Crystal & Symmetry & Case & Theory & Hole mobility from full matrix elements [cm²/(V s)] \\
\hline
gold chloride AuCl & P4_2/ncm & carriers: holes & full matrix elements in PBEsol, on HSE06's bands & 33 \\
Na2PtH4 & I4/mmm & - & full matrix elements in PBEsol, on HSE06's bands & 1 \\
lead iodide PbI2 & P6_3/mmc & carriers: holes & full matrix elements in PBEsol, on HSE06's bands & 8 \\
Na2Te & Fm-3m & - & full matrix elements in PBEsol, on HSE06's bands & 7 \\